Simulation summary

- monoclinic zirconia (P21/c, No. 14), titanium–calcium complex (Ti_Zr–Ca_Zr), charge -1, spin 1/2, about C1 symmetry, nucleus: Ca with 7 O at 2.20 to 2.56 Å, part of the defect, 4.54 Å from the atom with the most spin: HSE06 hybrid DFT (remark: this charge is never the stable one; the isotropic part lacks core polarization) a_iso for calcium-43 -3.23 MHz, anisotropic ⁴³Ca hyperfine constant b (A∥ = a + 2b) -0.76 MHz
- alpha-gallium nitride, vacancy–calcium complex (v_N–Ca_Ga), charge +1, spin 1/2, about Cs symmetry, nucleus: Ca with 3 N at 2.21 to 2.25 Å, part of the defect, 3.21 Å from the atom with the most spin: r²SCAN on HSE06 geometries (remark: the isotropic part lacks core polarization) a_iso for calcium-43 -37.4 MHz, anisotropic ⁴³Ca hyperfine constant b (A∥ = a + 2b) -5.28 MHz
- wurtzite aluminum nitride, yttrium–calcium complex (Y_Al–Ca_Al), charge +1, spin 1, about Cs symmetry, nucleus: Ca with 5 N at 2.19 to 2.69 Å, part of the defect, 2.21 Å from the atom with the most spin: DD-PBE0 on HSE06 geometries (remark: the isotropic part lacks core polarization) a_iso for calcium-43 -22.7 MHz, anisotropic ⁴³Ca hyperfine constant b (A∥ = a + 2b) -3.99 MHz
- alpha-Al2O3 (R-3c), Ca on Al's site next to Si on Al's site, charge +2, spin 1, about C1 symmetry, nucleus: Ca with 6 O at 2.07 to 2.35 Å, part of the defect, 4.13 Å from the atom with the most spin: DD-PBE0 on HSE06 geometries (remark: the isotropic part lacks core polarization) a_iso for calcium-43 -12.6 MHz, anisotropic ⁴³Ca hyperfine constant b (A∥ = a + 2b) -1.62 MHz
- baddeleyite-type hafnium oxide, sulfur–calcium complex (S_O–Ca_Hf), charge -1, spin 1/2, on the O site with 3 Hf at a mean 2.08 Å, about C1 symmetry, nucleus: Ca with 6 O at 2.19 to 2.40 Å and 1 S at 2.90 Å, part of the defect, 2.9 Å from the atom with the most spin: r²SCAN on HSE06 geometries (remark: this charge is never the stable one; the isotropic part lacks core polarization) a_iso for calcium-43 -2.11 MHz, anisotropic ⁴³Ca hyperfine constant b (A∥ = a + 2b) -0.98 MHz
- β-gallium oxide, calcium–carbon complex (Ca_Ga–C_O), charge 0, spin 1/2, on the O site with 3 Ga at a mean 1.91 Å and the Ga site with 6 O at a mean 2.00 Å, about C1 symmetry, nucleus: Ca with 5 O at 2.16 to 2.34 Å and 1 C at 2.58 Å, part of the defect, 2.58 Å from the atom with the most spin: r²SCAN on HSE06 geometries (remark: the isotropic part lacks core polarization) a_iso for calcium-43 -18.9 MHz, anisotropic ⁴³Ca hyperfine constant b (A∥ = a + 2b) -2.64 MHz
- cubic yttrium oxide (Ia-3, No. 206), hafnium–calcium complex (Hf_Y–Ca_Y), charge -1, spin 1/2, on the Y site with 6 O at a mean 2.28 Å and the Y site with 6 O at a mean 2.28 Å, about C1 symmetry, nucleus: Ca with 6 O at 2.35 to 2.46 Å, part of the defect, 5.4 Å from the atom with the most spin: DD-PBE0 on HSE06 geometries (remark: the isotropic part lacks core polarization) a_iso for calcium-43 -0.42 MHz, anisotropic ⁴³Ca hyperfine constant b (A∥ = a + 2b) -0.02 MHz